r2SCAN+SOC run on Ca3Pd2Ag in P4/mmm, (110) surface, 7.5 Å film finished: surface energy = 0.8 J/m²
HSE06 run on rock-salt radium oxide(110) slab, 4.0 Å film finished: surface energy = 0.4 J/m²
r²SCAN run on MgZnS2(010) slab in Pmc2_1, 13.5 Å film finished: surface energy = 0.6 J/m²
PET-OMat-S (machine-learned potential) run on tetragonal dichromium boride(100) slab, 10.2 Å film finished: surface energy = 4.1 J/m²
PET-OMat-S (machine-learned potential) run on Pt3Sn4 in C2/m, (001) surface, 10.8 Å film finished: surface energy = 0.7 J/m²
HISS run on YLuO3(0001) slab in R-3, 19.8 Å film (remark: doubtful: it includes the strain energy of another functional's geometry) finished: surface energy = 1.6 J/m²
PBEsol run on RuBiSb(010) slab in P2_1/c, 13.6 Å film finished: surface energy = 1.2 J/m²
PBEsol run on MgZnSSe(10-10) slab in P6_3mc, 3.5 Å film finished: surface energy = 0.4 J/m²
LDA run on Au6Zn8Ga(0001) slab in R-3, 10.7 Å film (remark: doubtful: it includes the strain energy of another functional's geometry) finished: surface energy = 1.3 J/m²
PBEsol run on Ca2Cu3O5(100) slab in Cmmm, 7.7 Å film finished: surface energy = 1.1 J/m²
SevenNet-l3i5+D3(BJ) (machine-learned potential) run on TaAsO5(100) slab in P4/n, 6.6 Å film finished: surface energy = 1.1 J/m²
r²SCAN run on MgAg2SiTe4(100) slab in I-42m, 12.6 Å film finished: surface energy = 0.4 J/m²
MS1 run on Nb2Mo3(110) slab in P4/mmm, 9.0 Å film (remark: doubtful: it includes the strain energy of another functional's geometry) finished: surface energy = 2.8 J/m²
r²SCAN run on TaCoNi(100) slab in I4mm, 7.8 Å film (remark: doubtful: it includes the strain energy of another functional's geometry) finished: surface energy = 3.0 J/m²
PBEsol run on MgCdTe2(010) slab in Cm, 6.9 Å film finished: surface energy = 0.3 J/m²
r²SCAN run on Ca3Ni2Ga4 in C2/m, (010) surface, 6.4 Å film finished: surface energy = 1.1 J/m²